Q: What does DFT-PBEsol give for Fe3GaAl2 (P4/mmm) (-3.6% biaxial strain in the (001) plane, other dimensions held)?
A: The net magnetic moment μ is 0.32 μ_B/atom.

Q: What does PBEsol+SOC give for iron(III) tantalate (I-4m2) (biaxially strained by -3.6% in the (001) plane)?
A: The net magnetic moment μ is 0.00 μ_B/atom.